When hexagonal Zr4GaAlC2 (space group P-6m2) is calculated with r2SCAN, the electrons per atom (filled shells, Zr 4d) is 2.9, the band centre from the Fermi level (filled shells, Zr 4d) is -2.30 eV, the electrons per atom (filled shells, Ga 4s) is 1.3, the band centre from the Fermi level (filled shells, Ga 4s) is -5.63 eV, the electrons per atom (filled shells, Ga 4p) is 2.2 and the band centre from the Fermi level (filled shells, Ga 4p) is -1.76 eV. We ran r2SCAN on tetragonal VCrGa (space group I4mm) and found that its electrons per atom (filled shells, V 3d) is 3.9, its band centre from the valence band top (filled shells, V 3d) is -1.83 eV, its electrons per atom (filled shells, Cr 3d) is 5.2, its band centre from the valence band top (filled shells, Cr 3d) is -2.13 eV, its electrons per atom (filled shells, Ga 4s) is 1.1 and its band centre from the valence band top (filled shells, Ga 4s) is -7.31 eV. When trigonal ZrTaAlC (space group P-3m1) is calculated with r2SCAN, the electrons per atom (filled shells, C 2p) is 3.2 and the band centre from the Fermi level (filled shells, C 2p) is -4.03 eV. When monoclinic Bi6TiV2O16 (space group C2) is calculated with r2SCAN, the electrons per atom (filled shells, Bi 6s) is 1.8, the band centre from the valence band top (filled shells, Bi 6s) is -7.97 eV, the electrons per atom (filled shells, Bi 6p) is 1.3, the band centre from the valence band top (filled shells, Bi 6p) is -3.38 eV, the electrons per atom (filled shells, Ti 3d) is 1.9 and the band centre from the valence band top (filled shells, Ti 3d) is -3.40 eV. When hexagonal Hf5Ga3B (space group P63/mcm) is calculated with r2SCAN, the electrons per atom (filled shells, Hf 5d) is 3.0, the band centre from the Fermi level (filled shells, Hf 5d) is -1.99 eV, the electrons per atom (filled shells, Ga 4s) is 1.1, the band centre from the Fermi level (filled shells, Ga 4s) is -6.49 eV, the electrons per atom (filled shells, Ga 4p) is 2.4 and the band centre from the Fermi level (filled shells, Ga 4p) is -2.15 eV. When hexagonal La3NiGa3Ge2 (space group P-62m) is calculated with r2SCAN, the electrons per atom (filled shells, Ga 4s) is 1.2, the band centre from the Fermi level (filled shells, Ga 4s) is -6.27 eV, the electrons per atom (filled shells, Ga 4p) is 2.0, the band centre from the Fermi level (filled shells, Ga 4p) is -2.92 eV, the electrons per atom (filled shells, Ge 4s) is 1.3 and the band centre from the Fermi level (filled shells, Ge 4s) is -8.23 eV. When tetragonal Sr2MgIr4Sn3 (space group P-4m2) is calculated with r2SCAN, the electrons per atom (filled shells, Ir 5d) is 8.4, the band centre from the Fermi level (filled shells, Ir 5d) is -2.33 eV, the electrons per atom (filled shells, Sn 5s) is 1.5, the band centre from the Fermi level (filled shells, Sn 5s) is -8.09 eV, the electrons per atom (filled shells, Sn 5p) is 2.9 and the band centre from the Fermi level (filled shells, Sn 5p) is -3.47 eV. We ran r2SCAN on double perovskite K2NaGaF6 and found that its electrons per atom (filled shells, F 2p) is 5.7 and its band centre from the valence band top (filled shells, F 2p) is -1.05 eV. When Y2Co2In (space group Immm) is calculated with r2SCAN, the electrons per atom (filled shells, Y 4d) is 2.1, the band centre from the Fermi level (filled shells, Y 4d) is -1.84 eV, the electrons per atom (filled shells, Co 3d) is 7.8, the band centre from the Fermi level (filled shells, Co 3d) is -2.09 eV, the electrons per atom (filled shells, In 5s) is 1.2 and the band centre from the Fermi level (filled shells, In 5s) is -5.96 eV. When orthorhombic Al2AmSe4 (space group Cccm) is calculated with r2SCAN+rVV10, the electrons per atom (filled shells, Al 3p) is 1.6, the electrons per atom (filled shells, Am 6d) is 1.4, the electrons per atom (filled shells, Am 5f) is 7.0, the band centre from the valence band top (filled shells, Am 5f) is -0.16 eV, the electrons per atom (filled shells, Se 4p) is 4.6 and the band centre from the valence band top (filled shells, Se 4p) is -4.08 eV. We ran r2SCAN on tetragonal Sc2AlSi2 (space group P4/mbm) and found that its electrons per atom (filled shells, Sc 3d) is 2.0, its band centre from the Fermi level (filled shells, Sc 3d) is -2.32 eV, its electrons per atom (filled shells, Al 3p) is 2.3, its band centre from the Fermi level (filled shells, Al 3p) is -4.07 eV, its electrons per atom (filled shells, Si 3p) is 3.1 and its band centre from the Fermi level (filled shells, Si 3p) is -3.71 eV. We ran r2SCAN on tetragonal Ta3Nb4W (space group P4/mmm) and found that its electrons per atom (filled shells, Ta 5d) is 3.9, its band centre from the Fermi level (filled shells, Ta 5d) is -1.67 eV, its electrons per atom (filled shells, Nb 4d) is 4.3, its band centre from the Fermi level (filled shells, Nb 4d) is -1.80 eV, its electrons per atom (filled shells, W 5d) is 4.9 and its band centre from the Fermi level (filled shells, W 5d) is -1.89 eV. When rhombohedral La3Ni8Ag (space group R3m) is calculated with r2SCAN, the electrons per atom (filled shells, Ag 4d) is 9.7 and the band centre from the Fermi level (filled shells, Ag 4d) is -5.03 eV. When monoclinic FrLiPbS2 (space group C2/m) is calculated with r2SCAN+rVV10, the electrons per atom (filled shells, Pb 6s) is 1.8, the band centre from the valence band top (filled shells, Pb 6s) is -6.97 eV, the electrons per atom (filled shells, Pb 6p) is 1.8, the electrons per atom (filled shells, S 3p) is 5.0 and the band centre from the valence band top (filled shells, S 3p) is -1.59 eV. When C13H17ClN4O4 (space group P21) is calculated with r2SCAN+rVV10, the electrons per atom (filled shells, C 2p) is 2.6, the band centre from the valence band top (filled shells, C 2p) is -5.32 eV, the electrons per atom (filled shells, H 1s) is 0.7, the band centre from the valence band top (filled shells, H 1s) is -5.37 eV, the electrons per atom (filled shells, O 2p) is 4.7 and the band centre from the valence band top (filled shells, O 2p) is -3.55 eV. We ran r2SCAN on cubic LuMgAu2 (space group Fm-3m) and found that its electrons per atom (filled shells, Lu 5d) is 2.6, its band centre from the Fermi level (filled shells, Lu 5d) is -2.96 eV, its electrons per atom (filled shells, Lu 4f) is 14, its band centre from the Fermi level (filled shells, Lu 4f) is -5.18 eV, its electrons per atom (filled shells, Au 5d) is 9.6 and its band centre from the Fermi level (filled shells, Au 5d) is -5.06 eV. We ran r2SCAN on Y3GaN (space group Cmcm) and found that its electrons per atom (filled shells, Y 4d) is 1.8, its band centre from the Fermi level (filled shells, Y 4d) is -2.00 eV, its electrons per atom (filled shells, Ga 4s) is 1.2, its band centre from the Fermi level (filled shells, Ga 4s) is -6.13 eV, its electrons per atom (filled shells, Ga 4p) is 2.5 and its band centre from the Fermi level (filled shells, Ga 4p) is -1.45 eV. We ran r2SCAN on tetragonal Ni5Ir3 (space group P4/mmm) and found that its electrons per atom (filled shells, Ni 3d) is 8.8, its band centre from the Fermi level (filled shells, Ni 3d) is -2.20 eV, its electrons per atom (filled shells, Ir 5d) is 7.9 and its band centre from the Fermi level (filled shells, Ir 5d) is -3.95 eV. When monoclinic Ag3VCl2F6 (space group C2/m) is calculated with r2SCAN, the electrons per atom (filled shells, Ag 4d) is 9.9, the band centre from the valence band top (filled shells, Ag 4d) is -1.91 eV, the electrons per atom (filled shells, V 3d) is 2.6, the band centre from the valence band top (filled shells, V 3d) is -6.22 eV, the electrons per atom (filled shells, Cl 3p) is 5.5 and the band centre from the valence band top (filled shells, Cl 3p) is -2.99 eV. When orthorhombic Hf5ZrIn6 (space group Immm) is calculated with r2SCAN, the electrons per atom (filled shells, In 5p) is 2.3 and the band centre from the Fermi level (filled shells, In 5p) is -3.12 eV. We ran r2SCAN on Sc2Te2S2O13 (space group P-1) and found that its electrons per atom (filled shells, S 3p) is 1.2, its band centre from the valence band top (filled shells, S 3p) is -6.45 eV, its electrons per atom (filled shells, O 2p) is 4.9 and its band centre from the valence band top (filled shells, O 2p) is -2.74 eV. When tetragonal ZrTiZnIn (space group P4mm) is calculated with r2SCAN, the electrons per atom (filled shells, In 5s) is 1.1, the band centre from the Fermi level (filled shells, In 5s) is -6.20 eV, the electrons per atom (filled shells, In 5p) is 2.4 and the band centre from the Fermi level (filled shells, In 5p) is -3.00 eV. We ran r2SCAN on orthorhombic LuY7O12 (space group I212121) and found that its electrons per atom (filled shells, O 2p) is 4.9 and its band centre from the valence band top (filled shells, O 2p) is -1.51 eV. We ran r2SCAN+U on hexagonal KCo(HCO2)3 (space group P6322) and found that its electrons per atom (filled shells, C 2p) is 2.0, its band centre from the valence band top (filled shells, C 2p) is -6.36 eV, its electrons per atom (filled shells, O 2p) is 4.8 and its band centre from the valence band top (filled shells, O 2p) is -3.59 eV. We ran r2SCAN on orthorhombic Sr2Ag3Sn (space group Pmc21) and found that its electrons per atom (filled shells, Ag 4d) is 9.9, its band centre from the Fermi level (filled shells, Ag 4d) is -4.88 eV, its electrons per atom (filled shells, Sn 5s) is 1.7, its band centre from the Fermi level (filled shells, Sn 5s) is -7.28 eV, its electrons per atom (filled shells, Sn 5p) is 3.8 and its band centre from the Fermi level (filled shells, Sn 5p) is -1.90 eV. When orthorhombic Ra2PdO3 (space group Immm) is calculated with r2SCAN, the electrons per atom (filled shells, Pd 4d) is 8.6, the band centre from the valence band top (filled shells, Pd 4d) is -2.77 eV, the electrons per atom (filled shells, O 2p) is 5.3 and the band centre from the valence band top (filled shells, O 2p) is -2.56 eV. We ran r2SCAN on Au3In2Ga (space group C2/c) and found that its electrons per atom (filled shells, Au 5d) is 9.6, its band centre from the Fermi level (filled shells, Au 5d) is -4.85 eV, its electrons per atom (filled shells, In 5s) is 1.4, its band centre from the Fermi level (filled shells, In 5s) is -5.11 eV, its electrons per atom (filled shells, In 5p) is 1.8 and its band centre from the Fermi level (filled shells, In 5p) is -3.79 eV. When triclinic SrAg2ThBr8 (space group P-1) is calculated with r2SCAN+rVV10, the electrons per atom (filled shells, Ag 4d) is 9.9, the band centre from the valence band top (filled shells, Ag 4d) is -2.16 eV, the electrons per atom (filled shells, Th 6d) is 2.1, the electrons per atom (filled shells, Th 5f) is 0.6, the band centre from the valence band top (filled shells, Th 5f) is -1.87 eV and the electrons per atom (filled shells, Br 4p) is 5.4. When tetragonal Y2ZrGe2 (space group P4/mbm) is calculated with r2SCAN, the electrons per atom (filled shells, Y 4d) is 2.1, the band centre from the Fermi level (filled shells, Y 4d) is -1.93 eV, the electrons per atom (filled shells, Zr 4d) is 3.0, the band centre from the Fermi level (filled shells, Zr 4d) is -1.28 eV, the electrons per atom (filled shells, Ge 4s) is 1.3 and the band centre from the Fermi level (filled shells, Ge 4s) is -8.60 eV. We ran r2SCAN on Ti3Co2Sn3 (space group P-62m) and found that its electrons per atom (filled shells, Sn 5p) is 3.0 and its band centre from the Fermi level (filled shells, Sn 5p) is -3.74 eV. We ran r2SCAN+rVV10 on monoclinic Na3Cd2NpSe6 (space group C2/m) and found that its electrons per atom (filled shells, Cd 4d) is 10, its band centre from the valence band top (filled shells, Cd 4d) is -7.90 eV, its electrons per atom (filled shells, Np 6d) is 2.5, its electrons per atom (filled shells, Np 5f) is 4.0, its band centre from the valence band top (filled shells, Np 5f) is -1.07 eV and its electrons per atom (filled shells, Se 4p) is 4.9. When monoclinic Ac5As2O10Cl (space group C2/m) is calculated with r2SCAN, the electrons per atom (filled shells, As 4p) is 1.8, the band centre from the valence band top (filled shells, As 4p) is -3.53 eV, the electrons per atom (filled shells, O 2p) is 4.7, the band centre from the valence band top (filled shells, O 2p) is -2.00 eV, the electrons per atom (filled shells, Cl 3p) is 5.4 and the band centre from the valence band top (filled shells, Cl 3p) is -2.33 eV.